Calculated properties

Mo4N3 in #139, (100) face by r2SCAN meta-GGA -> γ_surf 1.15 J/m^2
benitoite (TiBaSi3O9), (10-12) face by r2SCAN meta-GGA (remark: may be polar) -> γ_surf 1.27 J/m^2
TaRu5 in P-62m by r²SCAN, intrinsic part, bands filled at 300 K -> collinear spin Hall conductivity from r2SCAN with spins parallel to the spin current 289 ħ/e S/cm, σSH (r2SCAN) 289 ħ/e S/cm
Ba3Hf2O7 in I4/mmm by r²SCANh -> ε_inf 4.00, wavenumber of the lowest optical phonon at the Γ point 65 1/cm, highest zone-centre vibrational frequency including the LO shift 694 1/cm
RuMg2Y3 in #123 by DFT (PBEsol) -> ρph(300 K) along the most conductive axis 40.55 uOhm cm, ratio of the largest to the smallest principal resistivity 1.24, Ziman resistivity ρe-ph at T = 77 K 8.05 uOhm cm, temperature coefficient of the phonon-limited resistivity at 300 K 0.352 % per K, τ_Drude(300 K) 11.4 fs, plasma frequency (PBEsol) 3.14 eV
orthorhombic perovskite GaGdO3, (120) face by r2SCAN meta-GGA -> γ_surf 1.48 J/m^2
orthorhombic PdS2 by r²SCAN+rVV10 -> mass density 4.95 g/cm³, formation energy with respect to competing phases -30 meV per atom, cohesive energy 3.88 eV atom⁻¹; vs observed: density 4.71 g/cm³ (orthorhombic)
NbSr2O4 in #139 by r2SCAN meta-GGA -> volume 14.6 Å³ per atom